Calculated properties

Formula; Symmetry; Case; Theory; Remark; Result; experiment
Zn3SSe2; No. 36; (100) surface plane, d_slab = 5.9 Å; DFT (PBEsol); -; theoretical direct band gap 2.490 eV; -
TiNb3O8; No. 65; (010) surface plane, d_slab = 6.9 Å; PW91; -; electronic DOS in a window of about ±0.2 eV centered on the Fermi energy 0.691 states/eV per atom; -
In; Cmce; (001) surface, 7.6 Å film; DFT (PBEsol); -; specific surface energy 0.34 J m⁻²; In (I4/mmm): mean surface energy 0.63 J/m² (generally measured just below melting point)
Sc2Al3InN6; C2/m; -; DFT (LDA); doubtful: it includes the strain energy of another functional's geometry; E_f -1.34 eV per atom; -
Ca2SbCl; No. 156; (11-20) surface plane, d_slab = 4.6 Å; DFT (LDA); -; EA 3.07 eV; -
SnZr2GeO8; No. 121; -; DFT (PBE); -; "elastic modulus C33 262.8 GPa; elastic modulus C44 33.18 GPa; Γ-point frequency of the computational cell's topmost phonon branch 698.0 cm⁻¹; isotropic Poisson ratio (VRH) 0.352; polycrystalline P-wave velocity 6.569 km s⁻¹; polycrystalline transverse sound velocity 3.135 km s⁻¹"; -
Os4Al13; No. 2; -; DFT (r2SCAN); -; electronic DOS in a window of about ±0.4 eV centered on the Fermi energy 0.230 states/eV per atom; -
SrBaF2I2; No. 11; O substituting for F (OF) (next to 1 Ba, 2 F and 2 Sr), 1/8 substitution; DFT (PBE); -; "net spin magnetisation per cell 1 μ_B; largest atomic spin magnetic moment 0.651 μ_B"; -